[r²SCAN+rVV10] OH-terminated α-cristobalite SiO2(101), 4.9 single SiOH/nm², reaction O-AlMe2* + O3 → O-AlMe(OOOMe)* (oxidant's insertion; following O-H* + AlMe3 → O-AlMe2* + CH4; the grafted Al is bonded to one O and one OH of the surface), slab model with a 1.63 nm² lateral cell (remark: not checked against measurements; a barrierless path may exist; a lower path may exist; one determinant describes ozone poorly): transition-state energy relative to the separated reactants = -0.86 eV, reverse activation energy = 2.39 eV